First-principles data

At the HSE06 level, GaIn3Te2Se2 (C2) (-1.6% uniaxial strain along [001]) shows a calculated smallest direct gap of 0.764 eV. According to HSE06@PBE, ordered Ge0.5Si2.5N4 (Pm) (-2% uniaxial strain along [100]) has a calculated smallest direct gap of 5.611 eV. At the r²SCAN+D4 level, 3C-SiC (F-43m) shows a calculated smallest direct gap of 5.060 eV. In experiments on it, the smallest direct gap is 6.0 eV (cubic, 300 K). At the PBE+D3(BJ) level, GeSi2O6 (C222) shows a calculated smallest direct gap of 4.612 eV. At the HSE06 level, LuScTaNbO8 (P2) (+4.5% biaxial strain in the (010) plane) shows a calculated smallest direct gap of 4.801 eV. According to PBEsol, Hf2N2S (P63/mmc) has a calculated smallest direct gap of 1.885 eV. At the vdW-DF level, Hf3GeO8 (P-43m) shows a calculated smallest direct gap of 4.396 eV. At the PBE level, Ti2PbBaO6 (Pmm2) (+3% biaxial strain in the (001) plane) shows a calculated smallest direct gap of 1.985 eV. According to GFN1-xTB (tight binding), rutile TiO2 (P42/mnm) (+3.6% shear strain between [110] and [001]) has a calculated smallest direct gap of 1.471 eV. As measured, unstrained TiO2 (rutile, P42/mnm) has a smallest direct gap of 3.2 eV. At the HSE06 level, AlNO4 (P3_221) shows a calculated smallest direct gap of 7.548 eV. According to rev-vdW-DF2, Ga2MgH8 (P-3m1) has a calculated smallest direct gap of 4.098 eV. According to PBE, HfZrBa2O6 (Fm-3m) has a calculated smallest direct gap of 3.257 eV. At the GW (G0W0 from PBE) level, AlGa2P3 (I-4m2) (+2% biaxial strain in the (110) plane) shows a calculated smallest direct gap of 2.471 eV. According to PBE, CdInGaO4 (Imma) (-0.75% biaxial strain in the (100) plane) has a calculated smallest direct gap of 1.056 eV. According to mBJ, InZn2AgSe4 (I-42m) (at 0.5 GPa) has a calculated smallest direct gap of 1.585 eV. At the PBE level, alpha-MgH2 (P42/mnm) shows a calculated smallest direct gap of 4.557 eV.